- interstitial O at the Σ5 (310)[001] symmetric tilt grain boundary in CsCl-type RuAl, one solute atom per 0.84 nm²: PBEsol (remark: not checked against measurements) most negative segregation energy from an interstitial site in bulk RuAl (negative if segregation is favoured) -1.73 eV
- interstitial H atom at the coincidence interface formed by the RuAl(110) and Ti(0001) surfaces, areal solute density 1/1.26 nm⁻², commensurate 10:18 surface cells, θ = 5.3°, ε(Ti) = -2.2%, -4.2%: PBEsol (remark: not checked against measurements; an idealized interface, with no sites tried inside the Ti) most negative segregation energy from an interstitial site in bulk RuAl (negative if segregation is favoured) -0.79 eV
- interstitial N at the metastable form of the coincidence interface of RuAl(110) with O-terminated α-quartz SiO2(0001), 1 solute per 1.26 nm², 10:6 surface unit cell match, twist angle 0°, SiO₂ strain 1.1% and -1%: RPBE (remark: not checked against measurements; an idealized interface, with no sites tried inside the SiO2; the partner has distorted; the clean interface may be only metastable; the host has moments that may be an artifact; the interface was relaxed in a higher electronic state) most negative segregation energy from an interstitial site in bulk RuAl (negative if segregation is favoured) -1.78 eV
- interstitial F at the coincidence interface of RuAl(110) with Ti-terminated TiN(111), 1 solute per 1.64 nm², 13:21 surface unit cell match, twist angle 11.3°, TiN strain 1.7% and -1.2%: PBEsol (remark: not checked against measurements; an idealized interface, with no sites tried inside the TiN) most negative segregation energy from an interstitial site in bulk RuAl (negative if segregation is favoured) -3.02 eV
- interstitial N at the coincidence interface of RuAl(110) with Si-terminated 3C-SiC(111), one solute atom per 1.64 nm², matched at 13:20 surface cells, rotated by 16.1°, SiC strained by 0.8% and -1.3%: PBEsol (remark: not checked against measurements; an idealized interface, with no sites tried inside the SiC) most negative segregation energy from an interstitial site in bulk RuAl (negative if segregation is favoured) -1.25 eV
- RuAl(110) / TaN(0001) (WC type, Ta-terminated) coincidence interface containing interstitial O, 1 solute per 1.51 nm², 6:10 surface unit cell match, twist angle 24.7°, TaN strain 1.6% and -0.5%: r²SCAN (remark: not checked against measurements; an idealized interface, with no sites tried inside the TaN) most negative segregation energy from an interstitial site in bulk RuAl (negative if segregation is favoured) -1.70 eV